Calculated properties

compound	symmetry	case	theory	remark	cell volume per atom [Å^3/atom]
GaN$_8$ScY$_6$	C2/m, No. 12	-	DFT (PBE)	-	13.8
ordered TiSi$_{0.5}$Ge$_{0.5}$	C2/m, No. 12	-1.2% (001) biaxial strain	PET-MAD-S 1.6 (machine-learned potential)	-	15.0
HfMnV	Imma, No. 74	-2% axial strain in the [001] direction	DFT (PBE)	-	15.1
Ba3Ti2ZrO9	Cmmm	-2.4% biaxial strain in the (001) plane	PET-OMat-S+D3(BJ) (machine-learned potential)	-	13.1
Hf$_2$MoSi$_4$Ti	Pm, No. 6	+2% (001) biaxial strain	SevenNet-l3i5 (machine-learned potential)	-	16.1
Nb$_2$P$_3$Ta	P$\bar{3}$m1, No. 164	-	DFT (PBE)	-	16.3
zinc blende AlP	F$\bar{4}$3m, No. 216	-	PET-MAD-S 1.6+D3(BJ) (machine-learned potential)	-	20.2
AgBSi	P6$_3$/mmc, No. 194	-	PET-OMAD-S (machine-learned potential)	-	13.9
Mo$_3$Se$_2$Te$_6$W	P3m1, No. 156	-0.75% axial strain in the [0001] direction	rVV10	-	25.1
Cu$_2$GeO$_2$	C2/c, No. 15	-	DFT (PBEsol)	-	12.4
Au$_2$GaGd$_2$P	P$\bar{6}$m2, No. 187	pressure: 2 GPa	DFT (PBEsol)	-	20.1
CoNi3Si4	Pm	+2% uniaxial strain along [010]	CHGNet 0.3.0 (machine-learned potential)	doubtful: it relaxed to a cell whose proportions differ from the given one's by over 8%	12.0